At the BEEF-vdW level, Cd3Pt4Al (I4/mmm) shows an average DOS within approximately ±0.2 eV of the Fermi level of 0.265 states/eV per atom. At the HSE06 hybrid DFT level, NiPdZn2As2 (P-4m2) (+0.75% [100] uniaxial strain) shows an average DOS within approximately ±0.2 eV of the Fermi level of 0.212 states/eV per atom, a strain-induced change in total energy of 0.220 meV/atom and an axial stress under uniaxial loading (tensile positive) of 0.651 GPa. At the WC level, CaCuAg (Imma) shows an average DOS within approximately ±0.2 eV of the Fermi level of 0.600 states/eV per atom. According to N12, SrIn4Bi2 (C2/m) (fixed BaIn4Bi2 cell) has an average DOS within approximately ±0.2 eV of the Fermi level of 0.529 states/eV per atom. According to PBEsol+SOC, hexagonal FeTe (P63/mmc) has an average DOS within approximately ±0.2 eV of the Fermi level of 0.849 states/eV per atom, a highest spin moment of any atom of 1.489 μ_B and a largest magnitude of the atomic orbital moment μ_L of 0.052 μ_B. Experiment gives FeTe (P4/nmm) an ordered moment of 2 μB (for Fe). According to DFT (PBEsol), MgRh2NiC (P4/mmm) (ε_biax = -2.4% in the (110) plane) has an average DOS within approximately ±0.2 eV of the Fermi level of 0.259 states/eV per atom, a strain-induced change in total energy of 16.62 meV/atom and an average in-plane normal stress (+ tensile, − compressive) of -9.352 GPa. At the r2SCAN meta-GGA level, TiNi2Al3 (P4/mmm) shows an average DOS within approximately ±0.2 eV of the Fermi level of 0.518 states/eV per atom. According to r2SCAN+rVV10, Nb2VMn3 (P4/mmm) (ε_biax = +2% in the (110) plane) has an average DOS within approximately ±0.2 eV of the Fermi level of 0.295 states/eV per atom, a strain-induced change in total energy of 12.57 meV/atom and an average in-plane normal stress (+ tensile, − compressive) of 7.234 GPa. According to optB88-vdW, RuN2 (ruthenium dinitride) (Pnnm) has an average DOS within approximately ±0.2 eV of the Fermi level of 0.447 states/eV per atom. According to AM05, Mo3PtGeSi3 (P4mm) (on the lattice of Ru3PtGeSi3) has an average DOS within approximately ±0.2 eV of the Fermi level of 0.708 states/eV per atom. According to r2SCAN meta-GGA, ZrTa3C4 (I4/mmm) has an average DOS within approximately ±0.2 eV of the Fermi level of 0.282 states/eV per atom. According to AM05, MgPd5As (P4/mmm) has an average DOS within approximately ±0.2 eV of the Fermi level of 0.354 states/eV per atom.